Calculated properties

Formula  Symmetry  Case  Theory  Result
ZnInGaGeAs4  I-4  -  G0W0@r2SCAN  G0W0 Fermi surface complexity factor for electrons 0.9; G0W0 electron effective mass along the lightest direction 0.05 m_0; G0W0 electron effective mass along the heaviest direction 0.06 m_0; assured Fermi surface complexity factor for electrons from G0W0 0.9; assured electron density-of-states effective mass (G0W0) 0.05 m_0
AgAuICl  Cc  -  HSEsol  ion-clamped dielectric constant 4.08; lowest zone-centre optical mode frequency 16 cm-1; highest Γ-point phonon frequency including LO–TO splitting 315 cm-1
ordered In0.5Al0.5Sb  I-42d  -  r2SCAN  r2SCAN-calculated ε_inf 12.02
PON  I41/a  -  r2SCAN  calculated min. direct gap 6.36 eV
Ta2V4O9  P-3c1  -  HSE06  calculated E_gap 1.83 eV
Cs2AlBi2  Pnma  -  r2SCAN+rVV10  mean atomic volume 44.6 Å³ per atom
Y3BiN2  P63/mmc  -  r2SCAN  magnetic moment per atom 0.00 Bohr magnetons per atom
TiNb3Zn  I4mm  spin-orbit: if heavy  r2SCAN with the coupling to phonons  Sommerfeld coefficient γ (r2SCAN, SOC-corrected where applicable) 31.05 mJ/(mol K²)